Q: What does r²SCAN give for the (100) surface plane of SrCa5 (space group C2/m) (slab thickness = 9.7 Å) (remark: doubtful: it includes the strain energy of another functional's geometry)?
A: The surface energy is 0.49 J/m2.

Task: estimate the SevenNet-0 (machine-learned potential) result for the (010) surface plane of ordered Ga0.5Al0.5Sb (space group Pmc21) (slab thickness = 15.2 Å).
Answer: surface energy 0.43 J/m2

Q: What does CHGNet 0.3.0 (machine-learned potential) give for the (10-11) surface plane of D019 Mg0.75Cd0.25 (slab thickness = 11.0 Å)?
A: The surface energy is 0.36 J/m2.

Q: What does MACE-MPA-0 (machine-learned potential) give for the (110) surface of BN (space group F-43m) (5.1 Å film)?
A: The surface energy is 2.63 J/m2.

Q: What does BLYP give for the (010) surface plane of NbW (space group Cmmm) (slab thickness = 11.4 Å) (remark: doubtful: it includes the strain energy of another functional's geometry)?
A: The surface energy is 2.14 J/m2.

Task: estimate the PBE result for the (100) surface plane of ordered Si0.5Ge0.5O2 (space group P-421m) (slab thickness = 4.4 Å).
Answer: surface energy 0.21 J/m2

Q: What does PBE+D3 give for the (11-20) surface plane of ordered AlP0.5As0.5 (space group R3m) (slab thickness = 6.0 Å) (remark: doubtful: it includes the strain energy of another functional's geometry)?
A: The surface energy is 1.01 J/m2.

Task: estimate the MACE-MPA-0 (machine-learned potential) result for the (001) surface plane of ScGaO3 (space group Pnma) (slab thickness = 10.0 Å).
Answer: surface energy 1.43 J/m2

Task: estimate the MACE-MPA-0 (machine-learned potential) result for the (110) surface plane of L10 FePt (slab thickness = 7.6 Å).
Answer: surface energy 2.03 J/m2

Q: What does PBEsol give for the (110) surface plane of TiAuAg2 (space group P4/mmm) (slab thickness = 9.5 Å)?
A: The surface energy is 1.15 J/m2.

Q: What does rev-vdW-DF2 give for the (110) surface plane of Ta2MoCo (space group Fm-3m) (slab thickness = 4.5 Å) (remark: doubtful: it includes the strain energy of another functional's geometry)?
A: The surface energy is 2.69 J/m2.

Q: What does SevenNet-0 (machine-learned potential) give for the (001) surface plane of tetragonal γ-LiAlO2 (slab thickness = 7.8 Å)?
A: The surface energy is 1.56 J/m2.

Task: estimate the SevenNet-0 (machine-learned potential) result for the (001) surface plane of Ta2WSi6 (space group C222) (slab thickness = 13.0 Å).
Answer: surface energy 1.57 J/m2

Q: What does PBEsol give for the (001) surface plane of MgO (slab thickness = 12.5 Å) (remark: doubtful: it includes the strain energy of another functional's geometry)?
A: The surface energy is 0.95 J/m2.
As measured, it has a surface energy of 1.15 J/m² (single crystal, (001) face, 298 K, in air, cleavage).

Task: estimate the LDA result for the (11-20) surface plane of ordered NiSb0.5As0.5 (space group P-6m2) (slab thickness = 11.3 Å) (remark: doubtful: it includes the strain energy of another functional's geometry).
Answer: surface energy 1.22 J/m2

Q: What does RPBE give for the (11-20) surface plane of Sn2CGe (space group R3m) (slab thickness = 4.0 Å) (remark: doubtful: it includes the strain energy of another functional's geometry)?
A: The surface energy is 0.33 J/m2.